First-principles data

A top Ga atom (originally bonded to 3 O) carrying 3 CH3COO (the surface has 3 H on its O atoms) on clean β-Ga2O3(010) surface (1.37 nm² cell) was studied in r2SCAN+rVV10 (remark: a state may be metastable; the surface is metastable, as it has a lower form), where its Bader charge of the Ga atom equals 2.02 e, its sum of the Bader charges of the ligands equals -2.05 e, its Ga atom outward displacement equals 1.80 Å, its minimum bond length of the Ga atom to the surface equals 1.88 Å and its number of remaining Ga–surface bonds equals 2.